First-principles data

According to r2SCAN, (Gd, Nb)-codoped t-ZrO2 (P42/nmc) with dopants on 3.12% and 3.12% of cation sites, respectively (σ = 0, single SQS configuration, Zr30GdNbO64) (remark: the same calculation in r2SCAN+rVV10 missed its lab check) has a direction-averaged clamped-strain static permittivity of 56.0, a lowest principal low-frequency permittivity at constant strain, electronic plus ionic of 18.7, an intermediate principal value of the clamped static dielectric tensor of 71.5 and a maximum principal value of the clamped static dielectric tensor (constant strain) of 77.8.

According to r²SCAN+rVV10 with PBEsol's Born charges and ε∞, rutile TiO2 ((001) film at +0.5% biaxial strain, space group I212121, the ideal rutile cell's axes a ≤ b, single domain at 0 K and fixed strain) (remark: this method missed its lab check; its symmetry isn't settled; undoped rutile TiO2 comes out much too soft) has a ⟨εs⟩ of 365, a through-thickness static relative permittivity of 494, a static dielectric constant ε0 in the a direction of 300, a static relative permittivity along the b axis of 300 and a static εr along c of 494.

At the r²SCAN+rVV10 level, polar orthorhombic (Pca21) ZrO2 with Sm on 12.5% of the cation sites and compensating vacancies on 3.12% of the O sites (σ = 0, single SQS configuration, Zr28Sm4O62) (remark: a more distorted form of the stress-free polar phase is lower) shows a direction-averaged clamped-strain static permittivity of 27.7, a clamped static relative permittivity along a (long axis) of 21.0, an ε22(0), electronic plus ionic, at fixed strain of 26.9 and a static dielectric constant parallel to the polarization axis c at constant strain of 35.2.

According to r²SCAN+rVV10, La-substituted m-phase HfO2 (P21/c) with a La cation fraction of 6.25% and a compensating O-vacancy fraction of 1.56% (in-plane cell vectors of the polar phase's (001) plane scaled by -2% biaxial strain, own orientation of lowest energy, one special quasi-random Hf30La2O63 cell) (remark: not checked against measurements) has a direction-averaged clamped-strain static permittivity of 17.3, an out-of-plane static permittivity at fixed strain, long axis along the film normal and twofold axis in plane of 15.5, a mean optical dielectric constant of 4.62, a lowest principal low-frequency permittivity at constant strain, electronic plus ionic of 15.0, an intermediate principal value of the clamped static dielectric tensor of 18.1 and a maximum principal value of the clamped static dielectric tensor (constant strain) of 18.8.

At the LDA level, Hf-substituted rutile TiO2 (1 Hf_Ti per 8-f.u. cell) (single-domain C2/m phase at 0 K, (110) thin film with 0% in-plane biaxial strain, axes as in undistorted rutile, a ≤ b, strain held fixed) (remark: the same calculation in r2SCAN+rVV10 missed its lab check; for one orientation of the dopants; undoped rutile TiO2 comes out much too soft) shows a ⟨εs⟩ of 186, a through-thickness static relative permittivity of 139, a static dielectric constant ε0 in the a direction of 168, a static relative permittivity along the b axis of 168 and a static εr along c of 223.

At the LDA level, Ba-substituted perovskite SrTiO3 (1 Ba on Sr sites per 4 formula units) ((001) film at +1% biaxial strain, space group Pm, pseudocubic axes a ≤ b, single domain at 0 K and fixed strain) (remark: the same calculation in r2SCAN+rVV10 missed its lab check; for one orientation of the dopants; the cell is polar, so this may be a frozen ferroelectric's response; omits the quantum motion that keeps real SrTiO3 non-polar) shows a ⟨εs⟩ of 135, a through-thickness static relative permittivity of 176, a static dielectric constant ε0 in the a direction of 111, a static relative permittivity along the b axis of 118 and a static εr along c of 176.

At the PBEsol level, tetragonal (P42/nmc) ZrO2 with Si on 9.38% of the cation sites (stress-free, one quasi-random Zr29Si3O64 cell) (remark: the same calculation in r2SCAN+rVV10 missed its lab check; the tetragonal cell is distorted, and is tetragonal only on average; the cell is held, and may deform if free) shows a direction-averaged clamped-strain static permittivity of 44.3, a lowest principal low-frequency permittivity at constant strain, electronic plus ionic of 20.4, an intermediate principal value of the clamped static dielectric tensor of 42.6 and a maximum principal value of the clamped static dielectric tensor (constant strain) of 70.0.

At the r²SCAN+rVV10 with PBEsol's Born charges and ε∞ level, TiO2 crystallized in the anatase phase ((001) film clamped to the lattice of LaNiO3, space group I41/amd, the ideal anatase cell's axes a ≤ b, single domain at 0 K and fixed strain) (remark: this method missed its lab check) shows a ⟨εs⟩ of 56.6, a through-thickness static relative permittivity of 27.4, a static dielectric constant ε0 in the a direction of 71.3, a static relative permittivity along the b axis of 71.3 and a static εr along c of 27.4.

According to PBEsol, polar orthorhombic (Pca21) ZrO2 with Sr on 3.12% of the cation sites and compensating vacancies on 1.56% of the O sites (film orientation (001), +1% biaxial strain, Zr31SrO63 simulation cell, one quasi-random structure) (remark: not checked against measurements) has a direction-averaged clamped-strain static permittivity of 27.8, a static dielectric constant normal to the film at fixed strain of 29.4, a mean optical dielectric constant of 5.44, a clamped static relative permittivity along a (long axis) of 23.7, an ε22(0), electronic plus ionic, at fixed strain of 30.3 and a static dielectric constant parallel to the polarization axis c at constant strain of 29.4.

According to PBEsol, monoclinic (P21/c) ZrO2 with Ga on 6.25% of the cation sites and compensating vacancies on 1.56% of the O sites (clamped to the polar phase's (001) plane at +1% biaxial strain, in its own lowest orientation, one quasi-random Zr30Ga2O63 cell) (remark: not checked against measurements) has a direction-averaged clamped-strain static permittivity of 20.0, a low-frequency clamped dielectric constant normal to the film, long and twofold axes in-plane of 22.9, a mean optical dielectric constant of 5.21, a lowest principal low-frequency permittivity at constant strain, electronic plus ionic of 16.9, an intermediate principal value of the clamped static dielectric tensor of 20.2 and a maximum principal value of the clamped static dielectric tensor (constant strain) of 23.0.

According to r²SCAN+rVV10, polar orthorhombic (Pca21) ZrO2 with Gd on 6.25% of the cation sites and compensating vacancies on 1.56% of the O sites (film orientation (001), -1% biaxial strain, Zr30Gd2O63 simulation cell, one quasi-random structure) (remark: not checked against measurements) has a direction-averaged clamped-strain static permittivity of 26.6, a static dielectric constant normal to the film at fixed strain of 33.2, a mean optical dielectric constant of 4.98, a clamped static relative permittivity along a (long axis) of 20.6, an ε22(0), electronic plus ionic, at fixed strain of 26.0 and a static dielectric constant parallel to the polarization axis c at constant strain of 33.2.

According to r2SCAN, polar orthorhombic (Pca21) HfO2 with Er on 6.25% of the cation sites and compensating vacancies on 1.56% of the O sites (film orientation (001), 0% biaxial strain, Hf30Er2O63 simulation cell, one quasi-random structure) (remark: not checked against measurements) has a direction-averaged clamped-strain static permittivity of 21.6, a static dielectric constant normal to the film at fixed strain of 22.6, a mean optical dielectric constant of 4.65, a clamped static relative permittivity along a (long axis) of 19.1, an ε22(0), electronic plus ionic, at fixed strain of 23.1 and a static dielectric constant parallel to the polarization axis c at constant strain of 22.6.

At the r2SCAN level, the tetragonal P42/nmc phase of ZrO2 with Al (6.25% of cation sites) and Ce (3.12% of cation sites), charge-balanced by vacancies on 1.56% of the O sublattice (σ = 0, single SQS configuration, Zr29Al2CeO63) (remark: the same calculation in r2SCAN+rVV10 missed its lab check; the tetragonal cell is distorted, and is tetragonal only on average) shows a direction-averaged clamped-strain static permittivity of 37.8, a lowest principal low-frequency permittivity at constant strain, electronic plus ionic of 20.5, an intermediate principal value of the clamped static dielectric tensor of 44.8 and a maximum principal value of the clamped static dielectric tensor (constant strain) of 47.9.

According to PBEsol, (Y, Ta) co-doped SrHfO3 perovskite (1 Y and 1 Ta on Hf sites per 8 f.u.) (lowest arrangement found, stress-free, space group P-1, pseudocubic axes a ≤ b ≤ c, single domain at 0 K and fixed strain) (remark: the same calculation in r2SCAN+rVV10 missed its lab check) has a ⟨εs⟩ of 36.4, a static dielectric constant ε0 in the a direction of 41.5, a static relative permittivity along the b axis of 38.0 and a static εr along c of 29.6.

At the r2SCAN level, Al,F-codoped monoclinic HfO2 (P21/c) with Al on 12.5% of cation sites and F on 6.25% of anion sites (σ = 0, single SQS configuration, Hf28Al4O60F4) shows a direction-averaged clamped-strain static permittivity of 17.2, a lowest principal low-frequency permittivity at constant strain, electronic plus ionic of 14.4, an intermediate principal value of the clamped static dielectric tensor of 17.8 and a maximum principal value of the clamped static dielectric tensor (constant strain) of 19.4.

According to r2SCAN, ZrO2:Sr,Ta (3.12 and 6.25 cat%, respectively) in the monoclinic P21/c phase (σ = 0, single SQS configuration, Zr29Ta2SrO64) has a direction-averaged clamped-strain static permittivity of 20.9, a lowest principal low-frequency permittivity at constant strain, electronic plus ionic of 16.8, an intermediate principal value of the clamped static dielectric tensor of 22.1 and a maximum principal value of the clamped static dielectric tensor (constant strain) of 23.8.

At the PBEsol level, perovskite CaTiO3 with 1 Sc for Ti and 1 F for O in 8 formula units (lowest arrangement found, stress-free, space group P1, pseudocubic axes a ≤ b ≤ c, single domain at 0 K and fixed strain) (remark: the same calculation in r2SCAN+rVV10 missed its lab check; functionals disagree on how polar it is; the cell is polar, so this may be a frozen ferroelectric's response; r2SCAN+rVV10 overestimates undoped CaTiO3's permittivity) shows a ⟨εs⟩ of 155, a static dielectric constant ε0 in the a direction of 142, a static relative permittivity along the b axis of 220 and a static εr along c of 103.

At the PBEsol level, Y-substituted m-phase Hf0.5Zr0.5O2 (P21/c) with an Y cation fraction of 12.5% and a compensating O-vacancy fraction of 3.12% (in-plane cell vectors of the polar phase's (111) plane scaled by +2% biaxial strain, own orientation of lowest energy, one special quasi-random Hf14Zr14Y4O62 cell) (remark: not checked against measurements) shows a direction-averaged clamped-strain static permittivity of 20.1, a static permittivity normal to the film at fixed strain, with its long axis at about 55° to the film's normal, its twofold axis at about 55° to the film's normal and the normal within its obtuse angle of 20.4, a mean optical dielectric constant of 5.10, a lowest principal low-frequency permittivity at constant strain, electronic plus ionic of 17.4, an intermediate principal value of the clamped static dielectric tensor of 20.8 and a maximum principal value of the clamped static dielectric tensor (constant strain) of 22.1.

According to r²SCAN+rVV10, tetragonal (P42/nmc) Hf0.5Zr0.5O2 with B on 12.5% of the cation sites and compensating vacancies on 3.12% of the O sites (stress-free, one quasi-random Hf14Zr14B4O62 cell) (remark: this method missed its lab check; the tetragonal cell is distorted, and is tetragonal only on average; the cell is held, and may deform if free) has a direction-averaged clamped-strain static permittivity of 27.8, a lowest principal low-frequency permittivity at constant strain, electronic plus ionic of 19.1, an intermediate principal value of the clamped static dielectric tensor of 28.6 and a maximum principal value of the clamped static dielectric tensor (constant strain) of 35.7.

According to r²SCAN+rVV10, the polar Pca2₁ phase of HfO2 with 6.25 cat.% Al and compensating vacancies on 1.56% of O sites, the Al filling adjacent cation planes perpendicular to b in turn (relaxed lattice, Hf30Al2O63 simulation cell) has a direction-averaged clamped-strain static permittivity of 21.7, a clamped static relative permittivity along a (long axis) of 18.0, an ε22(0), electronic plus ionic, at fixed strain of 23.3 and a static dielectric constant parallel to the polarization axis c at constant strain of 23.8.

At the r²SCAN+rVV10 level, O-deficient orthorhombic Pca2_1 HfO2 with uncompensated vacancies on 3.12% of the O sites (film orientation: (111), biaxial strain: +2%, cell: Hf32O62) (remark: not checked against measurements) shows a direction-averaged clamped-strain static permittivity of 23.3, a static dielectric constant normal to the film at fixed strain of 21.6, a mean optical dielectric constant of 5.07, a clamped static relative permittivity along a (long axis) of 20.3, an ε22(0), electronic plus ionic, at fixed strain of 25.3 and a static dielectric constant parallel to the polarization axis c at constant strain of 24.3.

According to LDA, the tetragonal P42/nmc phase of Hf0.5Zr0.5O2 with La (12.5% of cation sites) and Ge (6.25% of cation sites), charge-balanced by vacancies on 3.12% of the O sublattice (σ = 0, single SQS configuration, Hf13Zr13La4Ge2O62) (remark: the same calculation in r2SCAN+rVV10 missed its lab check; the tetragonal cell is distorted, and is tetragonal only on average; linear only in small fields) has a direction-averaged clamped-strain static permittivity of 38.6, a lowest principal low-frequency permittivity at constant strain, electronic plus ionic of 26.0, an intermediate principal value of the clamped static dielectric tensor of 28.0 and a maximum principal value of the clamped static dielectric tensor (constant strain) of 61.9.

At the HSE06 level, polar Pca2₁ Hf0.5Zr0.5O2 with cation-site La and anion-site F fractions of 3.12% and 1.56% respectively (σ = 0, single SQS configuration, Zr16Hf15LaO63F) shows a direction-averaged clamped-strain static permittivity of 23.2, a clamped static relative permittivity along a (long axis) of 20.0, an ε22(0), electronic plus ionic, at fixed strain of 25.0 and a static dielectric constant parallel to the polarization axis c at constant strain of 24.6.

At the PBEsol level, a (001) superlattice of rutile TiO2 and ZrO2 (3 and 3 cation planes in turn, stress-free, space group Amm2, the ideal rutile cell's axes a ≤ b, single domain at 0 K and fixed strain) (remark: the same calculation in r2SCAN+rVV10 missed its lab check; the cell is polar, so this may be a frozen ferroelectric's response; undoped rutile TiO2 comes out much too soft) shows a ⟨εs⟩ of 395, an ε⊥(ω = 0) normal to the layers of 83.3, a static dielectric constant ε0 in the a direction of 550, a static relative permittivity along the b axis of 550 and a static εr along c of 83.3.